First-principles data

We ran r²SCAN on NaI3O8 in P-4 and found that its electron density of states mass is 3.6 m_e, its effective density of conduction states at 300 K is 1.7e+20 per cm³, its distance to the next conduction band is 0.00 eV, its hole mass is 4.0 m_e, its hole density of states mass is 7.0 m_e and its effective density of valence states at 300 K is 4.6e+20 per cm³. We ran r²SCAN on Ag2CuAlF6 in C2/m and found that its electron density of states mass is 1.2 m_e, its effective density of conduction states at 300 K is 3.4e+19 per cm³, its distance to the next conduction band is 3.44 eV, its hole mass is 7.0 m_e, its hole density of states mass is 15 m_e and its effective density of valence states at 300 K is 1.5e+21 per cm³.